At the PBEsol on HSE06 geometries level, a Si vacancy (charge 0; 9.3 Å into the Si from the interface; nearest its centre are Si at 2.0 Å, Si at 2.1 Å and Si at 2.1 Å) in a stack of Si3N4-covered Si(001) (remark: atoms' shifts narrowly missed their lab check; one small model of the interface) shows a defect-induced initial-state ΔE_B(Si 2p) for one atom at a distance of 2.0 Å from the defect center of 0.54 eV, a mean defect-induced chemical shift of the silicon 2p binding energy (initial state, 3 atoms at 2.1 Å from the defect centre) of 0.39 eV, a defect-induced initial-state ΔE_B(Si 2p) for one atom at a distance of 3.5 Å from the defect center of 0.24 eV, a mean defect-induced chemical shift of the silicon 2p binding energy (initial state, 3 atoms at 3.6 Å from the defect centre) of 0.22 eV, a mean defect-induced chemical shift of the silicon 2p binding energy (initial state, 4 atoms at 3.8 Å from the defect centre) of -0.07 eV and a mean defect-induced chemical shift of the silicon 2p binding energy (initial state, 4 atoms at 3.9 Å from the defect centre) of -0.10 eV.